Formula	Symmetry	System	Method	Remark	E_surf [J/m^2]
Y3Ge2(100) surface	P4/mbm	11.3-Å-thick slab	SevenNet-l3i5 (machine-learned potential)	-	0.97
Pd2AsTe	P21/c	(010) surface, 9.7 Å film	r2SCAN	-	0.72
CsRbTlBi(010) surface	Imm2	15.7-Å-thick slab	r2SCAN+SOC	doubtful: it includes the strain energy of another functional's geometry	0.25
BiNbO4 (bismuth niobate)	I4_1/a	(101) facet, 9.6-Å-thick slab	HSE12	doubtful: it includes the strain energy of another functional's geometry	0.38
Ag8Cu(0001) surface	P-31m	20.8-Å-thick slab	MEAM (force field)	-	0.84
CaLa5	P4/mmm	(110) surface, 5.1 Å film	r2SCAN	-	0.68
Sr3ZnIn(001) surface	Cmcm	8.5-Å-thick slab	PET-MAD-S 1.6 (machine-learned potential)	-	0.53
Ga2Si2O7(010) surface	P2_1/c	9.4-Å-thick slab	r2SCAN+D3(BJ)	-	1.33